The band of the antisymmetric Hf-Cl stretch of Cl bonded to Hf (2 modes per cell) at the reacting site after the step O-H* + HfCl4 → O-HfCl3* + HCl on β-Si3N4(0001) with 6.0 OH and 6.0 NH per nm² (1.5 nm² cell) was studied in DFT-PBEsol (remark: not checked against measurements; the product may have lower forms; less sure, as it couples to atoms that were held; rough, from few k-points), where its IR intensity per cell summed over both in-plane directions equals 220 km/mol. The band of the bend of CH bonded to two C and Ru (mixed with the C-C stretch of CH bonded to two C and Ru; the 2nd highest in wavenumber of 7 such; 2 modes per cell) at the reacting site after the step RuCp2 → Ru(C5H5)* + C5H5* on O/Ru(0001) at θ = 1/4 ML, hcp hollow sites, (2×2) (cell area 1.0 nm²) was studied in rev-vdW-DF2 (remark: not checked against measurements; another conformer than in r2SCAN+rVV10; the product may have lower forms), where its I_IR per cell (E ⊥ surface) equals 0.0 km/mol.